| crystal | symmetry | functional | H s component of N(E_F) [per eV per atom of any kind] |
|---|---|---|---|
| Na₂MgRhH₆ | Fm3̄m | r²SCAN | 0.039 |
| LiPdH₃ | Pm3̄m | r²SCAN | 0.048 |
| Li₂PdH₂ | I4/mmm | r²SCAN | 0.008 |